We ran r²SCAN+rVV10 on BiScO₂ [R-3m] and found that its ρ_calc is 7.98 g/cm3, its decomposition energy ΔE_d (compound minus competing phases) is 339 meV per atom, its atomization energy per atom is 5.50 eV atom⁻¹ and its D(E_F) is 0.24 per eV per atom. We ran r2SCAN on Lu₃Cr₂Si₃ [Cmcm] and found that its total magnetic moment per atom is 0.00 Bohr magnetons per atom. When Fe2AsN [P4/mmm] is calculated with r2SCAN, the formation energy per atom is 0.04 eV atom⁻¹. We ran r²SCAN+rVV10 on NiSi₂S₅ [P-1] and found that its formation energy per atom is -0.60 eV atom⁻¹. We ran r²SCAN+rVV10 on CoHfS3 [P-3m1] and found that its ρ_calc is 5.38 g/cm3, its decomposition energy ΔE_d (compound minus competing phases) is 55 meV per atom and its atomization energy per atom is 5.41 eV atom⁻¹. We ran r2SCAN on MoSi₂O₇ [C2] and found that its formation energy per atom is -2.58 eV atom⁻¹. We ran r²SCAN+rVV10 on Co₂Al₂S₅ [Pm] and found that its volume per atom is 18.9 Å^3/atom. When TiMoMnRu₃Ga₂ [Cmme] is calculated with r2SCAN, the total magnetic moment per atom is 0.00 Bohr magnetons per atom. When La₆FeRu [P2₁/m] is calculated with r2SCAN, the largest site-resolved magnetic moment is 1.64 μB, the saturation magnetization is 0.00 T, the modulus of the electron spin polarization P(E_F) is 0.00 % and the lowest energy among non-FM spin configurations, referenced to FM is -11 meV per magnetic atom. We ran r2SCAN on Tb₆CrTe₂ [P-62m] and found that its formation energy per atom is -0.68 eV atom⁻¹. When MnAs2 [Pnnm] (double counting: fixed, bands: pbesol, kelvin: 600) is calculated with PBEsol+DMFT at 600 K with a fixed double counting, the proportion of states on the magnetic ions at the poorer edge of the DMFT band gap, defined as 0 if the gap is absent or set by a broad band is 0.00 %. We ran r2SCAN on Sc₂Cr₃S₁₂ [P321] and found that its formation energy per atom is -0.95 eV atom⁻¹.